Calculated properties

## (111) Ca2CuAg surface (space group Amm2)
RPBE results
E_ads(O) from RPBE: -1.44 eV

## (110) UFe4Al8 surface (space group I4/mmm)
RPBE results
E_ads(O) from RPBE: -1.31 eV
E_ads(N) from RPBE: -0.13 eV
RPBE adsorption energy difference E_ads(N) − E_ads(O): 1.185 eV

## (110) B2 FeRh surface
RPBE results
E_ads(O) from RPBE: -0.071 eV

## HoTiGe (space group P4/nmm), (001) surface
RPBE results
E_ads(O) from RPBE: -1.294 eV

## (110) In17Sn12 surface (space group I-43m)
RPBE results
remark: relaxed again to a volume 8% larger than its try's
E_ads(O) from RPBE: 0.64 eV
DFT-RPBE CO adsorption energy: 0.00 eV
DFT-RPBE adsorption energy of atomic oxygen minus that of CO: 0.64 eV

## Nb6PdPt (space group Pm-3)
RPBE results
remark: −2.82 eV and −2.02 eV on other faces
E_ads(O) from RPBE: -3.062 eV

## (10-11) HoGa2 surface (space group P6/mmm)
RPBE results
E_ads(O) from RPBE: -1.68 eV
DFT-RPBE CO adsorption energy: -0.66 eV
DFT-RPBE adsorption energy of atomic oxygen minus that of CO: -1.02 eV

## (112) Cu3FeS4 surface (space group I-42m)
RPBE results
E_ads(O) from RPBE: 1.63 eV
DFT-RPBE OH adsorption energy: 0.38 eV
DFT-RPBE adsorption energy of atomic oxygen minus that of OH: 1.25 eV

## cubic Laves phase CaPt2
RPBE results
E_ads(O) from RPBE: -0.54 eV
DFT-RPBE OH adsorption energy: -1.12 eV
DFT-RPBE adsorption energy of atomic oxygen minus that of OH: 0.59 eV

## Fe3C (space group P6322), (10-11) surface
RPBE results
E_ads(O) from RPBE: -0.20 eV
E_ads(C) from RPBE: 1.73 eV
RPBE adsorption energy difference E_ads(C) − E_ads(O): 1.932 eV

## ScPt7 (space group Fm-3m), (111) surface
RPBE results
E_ads(O) from RPBE: 0.49 eV

## (101) Mn2C surface (space group Pnnm)
RPBE results
E_ads(O) from RPBE: -0.08 eV